Computed values

[HSE06] Cr₆N₂AsP in I4̄2m, tetragonal (remark: doubtful): ΔE_mix vs. I4/mcm Cr₃NAs and I4/mcm Cr₃NP = -3.073 meV atom⁻¹